{"formula": "AgAl3P2Se2", "sg": "P-4m2", "xc": "DFT (r2SCAN)", "remark": "doubtful", "average κL at 300 K [W/m·K]": 2.920, "phonon thermal conductivity κph in the plane normal to c at 300 K [W/m·K]": 3.970, "κL,c(300 K) [W/m·K]": 0.820, "average lattice thermal conductivity of the isotopically pure crystal at 300 K [W/m·K]": 2.946}
{"formula": "SrCd2TeO6", "sg": "R-3", "xc": "optPBE-vdW", "electron effective mass [m_0]": 0.29}
{"formula": "CsCl-type VRu", "case": "+1.5% strain applied along the [111] axis", "xc": "DFT (r2SCAN)", "average DOS within approximately ±0.2 eV of the Fermi level [states/eV per atom]": 1.544, "mean magnitude of the group velocity on the Fermi surface [10⁵ m/s]": 3.128, "strain energy Es [meV/atom]": 2.457, "axial stress under uniaxial loading (tensile positive) [GPa]": 3.855}
{"formula": "ordered CdS0.25Se0.75", "sg": "Pm", "case": "ε_biax = -0.8% in the (001) plane", "xc": "DFT (PBEsol)", "strain energy Es [meV/atom]": 0.778, "mean in-plane normal stress in the tension-positive convention [GPa]": -0.571}